First-principles data

| crystal | space group | system | method | remark | result |
|---|---|---|---|---|---|
| Tb₂MnVO₈ | I4̄m2, no. 119 | temperature: 300 | r2SCAN+rVV10 | without scattering by spins | highest principal lattice thermal conductivity (LTC) at 300 K from an r2SCAN phonon BTE calculation 9.79 W/m-K; isotopically pure average lattice thermal conductivity at 300 K (r2SCAN, BTE) 8.62 W/m-K; κ_lat along the a axis at 300 K from the phonon Boltzmann equation in r2SCAN 8.03 W/m-K; κ_lat,b (300 K, BTE, r2SCAN) 8.03 W/m-K; c-axis κ_lat at 300 K from first-principles Boltzmann transport (r²SCAN) 9.79 W/m-K |
| Ti2Ta2O9 | C2/m | temperature: 300 | r2SCAN meta-GGA | - | highest principal lattice thermal conductivity (LTC) at 300 K from an r2SCAN phonon BTE calculation 10.69 W/m-K; isotopically pure average lattice thermal conductivity at 300 K (r2SCAN, BTE) 6.67 W/m-K; τ_4ph⁻¹/τ_tot⁻¹ for heat-carrying modes (r2SCAN-BTE, T = 300 K) 9.4 %; Λ at κ_cum/κL = 0.5 (r2SCAN phonon BTE, 300 K) 34.8 nm; κ_lat along the a axis at 300 K from the phonon Boltzmann equation in r2SCAN 5.25 W/m-K; κ_lat,b (300 K, BTE, r2SCAN) 10.69 W/m-K |
| ZnGaON | R3m, no. 160 | temperature: 300 | r2SCAN meta-GGA | - | highest principal lattice thermal conductivity (LTC) at 300 K from an r2SCAN phonon BTE calculation 60.47 W/m-K; isotopically pure average lattice thermal conductivity at 300 K (r2SCAN, BTE) 63.34 W/m-K; τ_4ph⁻¹/τ_tot⁻¹ for heat-carrying modes (r2SCAN-BTE, T = 300 K) 6.0 %; Λ at κ_cum/κL = 0.5 (r2SCAN phonon BTE, 300 K) 187.4 nm; κ_lat along the a axis at 300 K from the phonon Boltzmann equation in r2SCAN 60.47 W/m-K; κ_lat,b (300 K, BTE, r2SCAN) 60.47 W/m-K |
| Mg₂InSbN₄ | I4̄2m, no. 121 | temperature: 300 | r2SCAN meta-GGA | - | highest principal lattice thermal conductivity (LTC) at 300 K from an r2SCAN phonon BTE calculation 66.44 W/m-K; isotopically pure average lattice thermal conductivity at 300 K (r2SCAN, BTE) 62.12 W/m-K; τ_4ph⁻¹/τ_tot⁻¹ for heat-carrying modes (r2SCAN-BTE, T = 300 K) 3.9 %; Λ at κ_cum/κL = 0.5 (r2SCAN phonon BTE, 300 K) 257.9 nm; κ_lat along the a axis at 300 K from the phonon Boltzmann equation in r2SCAN 66.44 W/m-K; κ_lat,b (300 K, BTE, r2SCAN) 66.44 W/m-K |